La4ZnGa2 in R-3m, rhombohedral was studied in r²SCAN, where its Bader volume averaged over La sites equals 28.0 Å^3, its Bader volume averaged over Zn sites equals 24.9 Å^3 and its Bader volume averaged over Ga sites equals 34.5 Å^3.
Within r²SCAN+rVV10, C18H4Cl4N4S4 in P-1, triclinic is found to have a Bader volume averaged over C sites of 8.8 Å^3, a Bader volume averaged over H sites of 5.9 Å^3, a Bader volume averaged over N sites of 16.0 Å^3, a Bader volume averaged over S sites of 23.6 Å^3 and a Bader volume averaged over Cl sites of 27.9 Å^3.
Bi2CrSe4 in C2/m was studied in r²SCAN+rVV10, where its Bader volume averaged over Bi sites equals 24.4 Å^3, its Bader volume averaged over Cr sites equals 12.4 Å^3 and its Bader volume averaged over Se sites equals 29.9 Å^3.
Within r²SCAN+rVV10, Cs4Rb3TlI8 in R-3m is found to have a Bader volume averaged over Cs sites of 42.0 Å^3, a Bader volume averaged over Rb sites of 30.8 Å^3, a Bader volume averaged over Tl sites of 36.3 Å^3 and a Bader volume averaged over I sites of 62.5 Å^3.
Within r²SCAN, Ba3SrTa2O9 in P-3m1, trigonal is found to have a Bader volume averaged over Ba sites of 23.7 Å^3, a Bader volume averaged over Sr sites of 15.0 Å^3, a Bader volume averaged over Ta sites of 9.1 Å^3 and a Bader volume averaged over O sites of 14.3 Å^3.
La5Bi3 in P6_3/mcm, hexagonal was studied in r²SCAN+rVV10, where its Bader volume averaged over La sites equals 28.8 Å^3 and its Bader volume averaged over Bi sites equals 41.8 Å^3.
AsP in C2/m was studied in r²SCAN+rVV10, where its Bader volume averaged over As sites equals 24.1 Å^3 and its Bader volume averaged over P sites equals 22.9 Å^3.
Y3Zn4Sn4 in Immm, orthorhombic was studied in r²SCAN, where its Bader volume averaged over Y sites equals 18.2 Å^3, its Bader volume averaged over Zn sites equals 19.2 Å^3 and its Bader volume averaged over Sn sites equals 29.7 Å^3.
HfTa2Cr8Al in P3m1, trigonal was studied in r²SCAN, where its Bader volume averaged over Hf sites equals 13.3 Å^3, its Bader volume averaged over Ta sites equals 15.9 Å^3, its Bader volume averaged over Cr sites equals 13.5 Å^3 and its Bader volume averaged over Al sites equals 10.4 Å^3.
Within r²SCAN, Sc2ZrSnC in P4/mmm, tetragonal is found to have a Bader volume averaged over Sc sites of 11.5 Å^3, a Bader volume averaged over Zr sites of 16.3 Å^3, a Bader volume averaged over Sn sites of 37.2 Å^3 and a Bader volume averaged over C sites of 16.6 Å^3.
MgFe2Pt9 in P4/mmm, tetragonal was studied in r²SCAN, where its Bader volume averaged over Mg sites equals 4.9 Å^3, its Bader volume averaged over Fe sites equals 9.5 Å^3 and its Bader volume averaged over Pt sites equals 17.1 Å^3.
Sc8RuBi2 in Immm was studied in r²SCAN, where its Bader volume averaged over Sc sites equals 15.6 Å^3, its Bader volume averaged over Ru sites equals 41.0 Å^3 and its Bader volume averaged over Bi sites equals 42.8 Å^3.
Within r²SCAN, Hf4NiPt in I422, tetragonal is found to have a Bader volume averaged over Hf sites of 17.8 Å^3, a Bader volume averaged over Ni sites of 17.2 Å^3 and a Bader volume averaged over Pt sites of 24.0 Å^3.
Within r²SCAN, Ba5PtAg in P2_1/m, monoclinic is found to have a Bader volume averaged over Ba sites of 48.3 Å^3, a Bader volume averaged over Pt sites of 45.8 Å^3 and a Bader volume averaged over Ag sites of 53.0 Å^3.
Pd2Au4Bi3 in C2/m was studied in r²SCAN, where its Bader volume averaged over Pd sites equals 18.5 Å^3, its Bader volume averaged over Au sites equals 21.3 Å^3 and its Bader volume averaged over Bi sites equals 21.1 Å^3.
Within r²SCAN, Y6PtO12 in R-3, rhombohedral is found to have a Bader volume averaged over Y sites of 12.4 Å^3, a Bader volume averaged over Pt sites of 11.8 Å^3 and a Bader volume averaged over O sites of 14.2 Å^3.
SnP in I4mm was studied in r²SCAN, where its Bader volume averaged over Sn sites equals 20.7 Å^3 and its Bader volume averaged over P sites equals 24.1 Å^3.
zinc diarsenide in I4_122, tetragonal was studied in r²SCAN, where its Bader volume averaged over Zn sites equals 15.9 Å^3 and its Bader volume averaged over As sites equals 24.3 Å^3.
TlCuPdCl5 in C2/c was studied in r²SCAN+U+rVV10, where its Bader volume averaged over Tl sites equals 30.7 Å^3, its Bader volume averaged over Cu sites equals 14.5 Å^3, its Bader volume averaged over Pd sites equals 14.0 Å^3 and its Bader volume averaged over Cl sites equals 27.0 Å^3.
C8H10Br2N6Zn in P-1, triclinic was studied in r²SCAN+rVV10, where its Bader volume averaged over Zn sites equals 12.1 Å^3, its Bader volume averaged over C sites equals 8.8 Å^3, its Bader volume averaged over N sites equals 15.3 Å^3, its Bader volume averaged over H sites equals 5.2 Å^3 and its Bader volume averaged over Br sites equals 41.3 Å^3.
Within r²SCAN, Ca2FeAuN in P4/mmm is found to have a Bader volume averaged over Ca sites of 13.1 Å^3, a Bader volume averaged over Fe sites of 17.5 Å^3, a Bader volume averaged over Au sites of 33.9 Å^3 and a Bader volume averaged over N sites of 14.6 Å^3.
Within r²SCAN+rVV10, In2Sn2Bi in I4/mmm, tetragonal is found to have a Bader volume averaged over In sites of 25.5 Å^3, a Bader volume averaged over Sn sites of 27.3 Å^3 and a Bader volume averaged over Bi sites of 32.0 Å^3.
Within r²SCAN, ScCuAu4Al2 in R-3m, rhombohedral is found to have a Bader volume averaged over Sc sites of 10.8 Å^3, a Bader volume averaged over Cu sites of 11.0 Å^3, a Bader volume averaged over Au sites of 24.0 Å^3 and a Bader volume averaged over Al sites of 7.8 Å^3.
Within r²SCAN, NaGaMo2O8 in C2/c, monoclinic is found to have a Bader volume averaged over Na sites of 9.0 Å^3, a Bader volume averaged over Ga sites of 6.8 Å^3, a Bader volume averaged over Mo sites of 10.9 Å^3 and a Bader volume averaged over O sites of 16.7 Å^3.
Sr2EuTl3 in P4/mmm, tetragonal was studied in r²SCAN, where its Bader volume averaged over Sr sites equals 21.9 Å^3, its Bader volume averaged over Eu sites equals 23.4 Å^3 and its Bader volume averaged over Tl sites equals 43.0 Å^3.
Within r²SCAN, Li6Eu2P5 in I4/mmm is found to have a Bader volume averaged over Li sites of 3.5 Å^3, a Bader volume averaged over Eu sites of 20.1 Å^3 and a Bader volume averaged over P sites of 32.9 Å^3.
Within r²SCAN, YCo2P2 in P4/nmm, tetragonal is found to have a Bader volume averaged over Y sites of 13.5 Å^3, a Bader volume averaged over Co sites of 11.7 Å^3 and a Bader volume averaged over P sites of 15.9 Å^3.
Within r²SCAN, Pt3CuAg2 in P-3m1, trigonal is found to have a Bader volume averaged over Pt sites of 17.1 Å^3, a Bader volume averaged over Cu sites of 10.8 Å^3 and a Bader volume averaged over Ag sites of 14.6 Å^3.
Within r²SCAN+rVV10, Tl(H2)(SH) in Pmc2_1, orthorhombic is found to have a Bader volume averaged over Tl sites of 35.1 Å^3, a Bader volume averaged over H sites of 8.8 Å^3 and a Bader volume averaged over S sites of 28.8 Å^3.
Na2CeMnSe4 in P2/m, monoclinic was studied in r²SCAN, where its Bader volume averaged over Na sites equals 9.7 Å^3, its Bader volume averaged over Ce sites equals 19.2 Å^3, its Bader volume averaged over Mn sites equals 13.2 Å^3 and its Bader volume averaged over Se sites equals 36.2 Å^3.
Within r²SCAN, Pd3Ag2As2 in C2/m, monoclinic is found to have a Bader volume averaged over Pd sites of 16.1 Å^3, a Bader volume averaged over Ag sites of 17.5 Å^3 and a Bader volume averaged over As sites of 17.8 Å^3.
Within r²SCAN, Ce4ZrO10 in R-3m is found to have a Bader volume averaged over Ce sites of 14.8 Å^3, a Bader volume averaged over Zr sites of 10.2 Å^3 and a Bader volume averaged over O sites of 12.4 Å^3.